First-principles data

- Ge<sub>4</sub>N<sub>4</sub>SO (Cm, no. 8): LDA volume 14.3 A^3/atom